Calculations on the lutetium yttrium oxide LuYO3 (P3m1, no. 156) with PBE yield a min. optical phonon freq. at Γ (imag. as negative) of 115.8 1/cm.

With PBE, we obtain for SrPd2As2 (I4/mmm) (at 8 GPa) a min. optical phonon freq. at Γ (imag. as negative) of 54.86 1/cm.

Calculations on anatase (titania) (-2.4% uniaxial strain parallel to [001]) with GFN1-xTB (tight binding) yield a min. optical phonon freq. at Γ (imag. as negative) of 44.46 1/cm.

Calculations on L10 AuCu with CHGNet 0.3.0 (machine-learned potential) yield a min. optical phonon freq. at Γ (imag. as negative) of 96.44 1/cm.

Calculations on AgAl2NbCo8 intermetallic (P3m1, no. 156) with PET-OMat-S (machine-learned potential) yield a min. optical phonon freq. at Γ (imag. as negative) of 54.68 1/cm.

Calculations on RuCoMnNi intermetallic (Pmmm, no. 47) with PBE yield a min. optical phonon freq. at Γ (imag. as negative) of 170.6 1/cm.

Calculations on MgAlSe2I (P2/m, no. 10) ([001]–[010] shear strain: +5.4%) with PBEsol yield a min. optical phonon freq. at Γ (imag. as negative) of 37.71 1/cm.

Calculations on RuAl2 intermetallic (I4/mmm, no. 139) (+1% uniaxial strain parallel to [100]) with SCAN yield a min. optical phonon freq. at Γ (imag. as negative) of 254.4 1/cm.